Within LDA, the (100) surface plane of MoP2 (molybdenum diphosphide) (space group Cmc21) (9.4 Å thick film) is found to have a work function of 4.7 eV. A neutral vacant C site (Va_C) in Ba2Li2CS (space group P-6m2) (24-atom supercell, referenced to the pure elements) was studied in r²SCAN, where its defect formation energy equals 0.2 eV. Within BLYP, wurtzite aluminum phosphide(10-10) surface (space group P63mc) (16.7 Å thick film) is found to have an ionization energy of 5.5 eV. Within PBEsol, ScInAlN3(11-20) surface (space group P3m1) (9.4 Å thick film) is found to have an ionization energy of 4.2 eV. Within r²SCAN, SnGeN2(010) surface (space group Ima2) (11.5 Å thick film) is found to have an ionization energy of 4.5 eV. Within PBEsol, a neutral vacant Zr site (Va_Zr) in ZrTiSi2 (space group Pmc21) (calculated in a cell of 32 atoms) is found to have a density of states within about 0.4 eV of the Fermi level of 0.465 states/eV per atom. Zr-site W (W_Zr) in HfZrAl (space group Ima2) (x_W = 25%) was studied in PBEsol, where its density of states within about 0.4 eV of the Fermi level equals 0.762 states/eV per atom. In2AlSb3(11-20) surface (space group P3m1) (6.7 Å thick film) was studied in LDA (remark: doubtful: the gap is so narrow that the bands may be crossed or inverted), where its calculated smallest direct gap equals 0.428 eV. A two-dimensional (2D) nanosheet of AlVSe2Te2 (space group Pm) (2-layer slab) was studied in LDA (remark: doubtful), where its work function equals 5.4 eV. BaMg2Sb2(10-11) surface (space group P-3m1) (14.9 Å thick film) was studied in HSE06+D3(BJ), where its calculated smallest direct gap equals 1.449 eV. Within PBEsol+U, Tl2TiF6(11-20) surface (space group P-3m1) (11.8 Å thick film) is found to have an electron affinity of 3.5 eV. A film with its surfaces parallel to the (11-20) planes of Y2ScAlO6 (thickness ≈ 8 Å, Se substituted for the outermost O) was studied in HSEsol, where its calculated band gap equals 3.7 eV. Within r²SCAN, the (001) surface of B20 NiSi (space group P213) (11.2 Å film) is found to have a mean distance to the nearest neighbour of 2.307 Å, a distance between the film's outermost nuclei of 9.857 Å and a shortest distance between two atoms of 2.247 Å. wurtzite aluminum arsenide (space group P63mc) was studied in LDA, where its lattice constant a equals 3.976 Å, its lattice constant c equals 6.538 Å, its density equals 3.781 g/cm³, its mean distance to the nearest neighbour equals 2.438 Å and its shortest distance between two atoms equals 2.438 Å. Experiment gives AlAs (zincblende, F-43m) a density of 3.76 g/cm³ (calculated from lattice parameter). L21 MnAu2Al(110) surface (4.5 Å thick film) was studied in PBE, where its work function equals 4.5 eV. W substituting for I in AgIO3 (space group P63) (25% W) was studied in r²SCAN, where its change in volume per atom equals -4.471 %.